{"compound": "Pca2₁ Hf0.5Zr0.5O2 with 12.5% Nd on cation sites, compensated by vacancies on 3.12% of O sites", "system": "zero external stress, single Hf14Zr14Nd4O62 SQS cell, concerted ferroelectric switching by O migration across the cation layers via Pbcm", "method": "PBEsol", "remark": "not checked against measurements", "polarization switching barrier [meV per formula unit]": 157.8, "energy of the switched state relative to the initial state, with the dopant sites unchanged [meV per formula unit]": 27.3, "spontaneous polarisation along c, taken as half the switched charge [μC cm⁻²]": 69.1}
{"compound": "rutile SnO2", "system": "Mg substituting for Sn, most stable geometry for each charge state", "method": "HSE06", "remark": "the supercell may bias an open shell's anisotropy; not checked against measurements", "defect level E(-1/-2) − Ev, hydrostatic strain with ΔV/V₀ = -1.5% [eV]": 1.205, "defect level E(-1/-2) − Ev, hydrostatic strain with ΔV/V₀ = +1.5% [eV]": 1.203, "ε(-1/-2) − E_VBM at -2% biaxial (001) strain [eV]": 1.200, "ε(-1/-2) − E_VBM at +2% biaxial (001) strain [eV]": 1.215, "CTL (-1/-2) referenced to the valence band edge at -1% strain, uniaxial loading along [100] [eV]": 1.207, "CTL (-1/-2) referenced to the valence band edge at +1% strain, uniaxial loading along [100] [eV]": 1.207}